Computed values

When FeMnPtPd2Ni3 [Pm] is calculated with DFT-PBEsol, the bulk modulus is 205 GPa.
We ran DFT-PBEsol on Ca2NiC2 [P-3m1] and found that its bulk modulus is 80 GPa.
We ran PET-OMAD-S (machine-learned potential) on ScAsSe [Pnma] and found that its bulk modulus is 87 GPa.
When MgCuSiO4 [Imma] is calculated with MACE-MPA-0 (machine-learned potential), the bulk modulus is 149 GPa.